Calculated properties

Si (elemental silicon), vacancy-F pair (V_Si–F_i), charge 0, spin 1/2, about Cs symmetry, nucleus: Si with 4 Si at 2.35 to 2.36 Å, 5.82 Å from the atom with the most spin by PBEsol on HSE06 geometries => net unpaired spin inside the atomic Voronoi polyhedron 0.018 electrons